r²SCAN gives YCuSe2 (Pnma) a V/N of 23.5 Å³ per atom.